Calculated properties

Ru(acac)3/N₂O thermal ALD process for Ru on Ru(0001), doses: 10 Pa for 2 s then 100 Pa for 10 s, with 5 s purges, acac: acetylacetonate by a mean-field microkinetic model on optB88-vdW//rev-vdW-DF2 (worse than guessing on published processes) (remark: this model missed its lab check; the model has no sink for the precursor's carbon, so any that stays limits growth; self-limited growth, with solid C favoured; not yet steady) → net Ru loading per cycle at T = 200 °C 0.26 atoms/nm²